HSE06 predicts that orthorhombic Mo$_{6}$Nb [Fmmm] has a cell volume per atom of 16 Å³ per atom.
r²SCAN predicts that monoclinic Ba$_{2}$La$_{2}$O$_{5}$ [P2$_{1}$/c] (+1.5% biaxial strain in the (001) plane, other dimensions held) (remark: doubtful) has a hole eff. mass (directional harmonic avg.) of 3.699 m_0.